DFT results

* rutile cell of 16 TiO2 formula units in which 1 Y and 1 P occupy Ti sites, lowest arrangement found, stress-free, space group P1: HSE06 on r2SCAN+rVV10 geometries (remark: not checked against measurements; the rutile cell can't hold a distortion that may lower it) calculated band gap 3.6 eV
* ordered Hf0.5Zr0.5O2 (No. 7), defect pair of interstitial H and an Al dopant on a Zr site, polar orthorhombic phase, Hf and Zr in alternate (001) planes, charge -1, spin 1/2, about C1 symmetry, nucleus: Al with 6 O at 1.88 to 2.04 Å, part of the defect, 3.91 Å from the atom with the most spin: DD-PBE0 on HSE06 geometries (remark: this charge is never the stable one; the isotropic part lacks core polarization) isotropic ²⁷Al hyperfine coupling a 1.10 MHz, axial ²⁷Al hyperfine coupling b (A∥ = a + 2b) 0.31 MHz
* antipolar orthorhombic (Pbca) Hf0.5Zr0.5O2 with Zn on 6.25% of the cation sites and W on 6.25% of the cation sites, stress-free, one quasi-random Hf14Zr14Zn2W2O64 cell: r2SCAN+rVV10 volume per cation site 32.91 Å³
* alpha-diarsenic triselenide, Ge dopant on a Se site, on the 4e site with 2 As neighbours at a mean 2.43 Å, in the growth that favours it most, with chemical potentials relative to the elements of -0.44 eV for Ge and -0.23 eV for Se: r2SCAN+rVV10 with HSE06 band edges (remark: not checked against measurements) formation energy with Fermi level at valence band top (charge +3) 1.06 eV
* bare hexagonal La2O3(0001), etch step *La + *OH + HF(g) → *La-F + H2O(g) (HF turning OH into H2O; once the site has reacted with 1 HF), 1.20 nm² cell: HSE06-D3(BJ)//r2SCAN+rVV10 (remark: not checked against measurements; other bonds change too) reaction energy (from the separated reactants to the separated products, at the best site found) -0.77 eV
* SiH3CH3 on the Co/Si-terminated CoSi(100) surface at an initial Si adatom coverage of 13.7 nm⁻², 1.17 nm² cell: rev-vdW-DF2 C-H bond length within the adsorbate 1.10 Å, C-Si bond length within the adsorbate 1.88 Å, Si-H bond length within the adsorbate 1.50 Å
* elemental ruthenium (No. 194), adsorbed S* on the (0001) facet, unreconstructed, with the A step (close-packed, with a square microfacet), on the vicinal (01-19) surface with terraces 10.5 Å wide on average, between A and B steps in turn, one S per 8.1 Å of step, with S in the terrace's middle, in an fcc hollow, bonded to 3 Ru of the terrace: GGA-PBEsol (remark: not checked against measurements) energy relative to its best terrace site 0.13 eV
* zinc-blende AlAs (F-43m), Si on Al's site, charge +1, Td symmetry: HSE06 at r2SCAN's lattice mean distance from Si to 4 As neighbours (for the defect's Si, 64-site cell, one k-point) 2.394 Å